transition-state theory on optB88-vdW//r2SCAN+rVV10 predicts that the reaction O-H* + BuCN → O-(BuCN·H)* (BuCN = pentanenitrile) on amorphous Al2O3 with 7.2 OH/nm² (1.11 nm² surface unit cell, gas-phase pressure of 10 Pa) (remark: r2SCAN+rVV10 missed its lab check on sticking probabilities; a higher saddle may lie on the way; one patch of a glass that a learned potential made; the slab has a lower form) has a Arrhenius activation energy of the reaction from the adsorbed state (250 °C) of 1.22 eV, a log10 of the rate constant of the reaction from the adsorbed state in s⁻¹ (250 °C) of -0.1, a log10 of the reverse rate constant in s⁻¹ (250 °C) of 5.9 and a log10 of the forward rate per site in s⁻¹, ignoring the reverse reaction (250 °C) of -2.2.